First-principles data

* ScSe (space group #194), neutral V_{Se} (site 2 of 2), 32 atoms per supercell: r²SCAN average outward displacement of the defect's nearest neighbors 0.030 Å, largest displacement magnitude among host-lattice atoms 0.049 Å
* CaMnSb2 (space group P4/nmm), neutral Mn-on-Sb antisite (4-fold site), 32-atom cell: r2SCAN+rVV10 (remark: not the ground state) spin polarisation near the Fermi level -8.01 %, maximum local spin moment 4.389 μB